Calculated properties

BaPbF4 [P4/mmm, tetragonal]
functional: r2SCAN meta-GGA
mean net atomic charge of Ba from Bader analysis: 1.72 e
mean net atomic charge of Pb from Bader analysis: 1.62 e
mean net atomic charge of F from Bader analysis: -0.83 e

LaOF [Pnma]
functional: r2SCAN meta-GGA
mean net atomic charge of La from Bader analysis: 2.21 e
mean net atomic charge of O from Bader analysis: -1.38 e
mean net atomic charge of F from Bader analysis: -0.83 e